Simulation summary

Q: What does DFT (r2SCAN) give for Sn on Hf's site in monoclinic HfO2 (P21/c) (charge 0) (remark: such values missed their lab check, which had only other elements)?
A: The initial-state Hf 4f binding-energy shift from the perfect crystal (one atom 3.3 Å from the defect's centre) is -0.04 eV, the initial-state Hf 4f binding-energy shift from the perfect crystal (mean over 3 atoms 3.4 Å from the defect's centre) is 0.00 eV, the initial-state Hf 4f binding-energy shift from the perfect crystal (one atom 3.5 Å from the defect's centre, the lower in value of 2 sorts there) is -0.09 eV, the initial-state Hf 4f binding-energy shift from the perfect crystal (one atom 3.5 Å from the defect's centre, the higher in value of 2 sorts there) is -0.03 eV and the initial-state Hf 4f binding-energy shift from the perfect crystal (one atom 3.6 Å from the defect's centre) is -0.07 eV.